With r2SCAN, we obtain for the (112) surface of TaIr2Zn (space group I4/mmm) an electron work function of 4.74 eV.